Task: estimate the r²SCANh result for lithium barium indium chloride (LiBaIn₂Cl₅) (P4̄2m).
Answer: total magnetic moment per atom 0.0 μB/atom